Calculated properties

Formula & Symmetry & Functional & ΔE_mix vs. P-3m1 Ca₂SF₂ and P-3m1 Ca₂SeF₂ [meV per atom] \\
\hline
Ca₄SeSF₄ & C2/m & SCAN+rVV10 & 4.299 \\